First-principles data

Within r²SCAN, CoPtPd5 (space group No. 160) is found to have a volume of 14.5 Å³ per atom.